First-principles data

An O atom (bonded to H and Si, and to Ru of the surface; donating an H bond to O) of intact adsorbed SiMe3(OH) on (2×2)-O/Ru(0001) (0.25 ML, hcp hollow) (coverage 0.99 × 10¹⁴ cm⁻²) was studied in r2SCAN+rVV10, where its bonded O–H distance equals 0.97 angstrom, its bonded O–Si distance equals 1.70 angstrom, its oxygen–ruthenium bond distance to the surface equals 2.22 angstrom, its H···O distance of the donated hydrogen bond equals 2.04 angstrom and its height above the topmost non-hydrogen atom of the adsorbate-free surface equals 1.0 angstrom.